First-principles data

SevenNet-0 (machine-learned potential) gives Nb3Ru4Al (space group Cmmm) (remark: doubtful: it relaxed to a cell whose proportions differ from the given one's by over 8%) a lowest optical-branch frequency at the BZ center (negative for an imaginary mode) of 38.81 1/cm.
HSE06 predicts that Sr2AgAuO4 (space group C2/m) (biaxial ε∥ = +0.5%, (100) plane) has a lowest optical-branch frequency at the BZ center (negative for an imaginary mode) of 62.43 1/cm.
PBEsol predicts that ScTaN2O (space group Pmc2_1) has a lowest optical-branch frequency at the BZ center (negative for an imaginary mode) of 79.75 1/cm, a mean high-frequency relative permittivity of 8.936 and an orientationally averaged refractive index in the long-wavelength limit of 2.989.
PET-MAD-S 1.6 (machine-learned potential) gives Ge4SSeTe2 (space group R-3m) a lowest optical-branch frequency at the BZ center (negative for an imaginary mode) of -125.8 1/cm.